- TaRhCoCd (I4̄m2): GGA-PBEsol electronic DOS in a window of about ±0.2 eV centered on the Fermi energy 0.420 states/eV per atom, mean magnitude of the group velocity on the Fermi surface 4.672 10⁵ m/s
- Mo₃Ru₃AgAl (Pmm2), +1.5% shear strain between [010] and [001]: r²SCAN electronic DOS in a window of about ±0.2 eV centered on the Fermi energy 0.905 states/eV per atom, ΔE vs. the undeformed cell 0.505 meV atom⁻¹, shear stress τ 0.724 GPa
- NbMo₄PtAl₂ (Pm): mBEEF electronic DOS in a window of about ±0.2 eV centered on the Fermi energy 0.597 states/eV per atom
- TaIrCu₄ (F4̄3m): optB86b-vdW electronic DOS in a window of about ±0.2 eV centered on the Fermi energy 0.232 states/eV per atom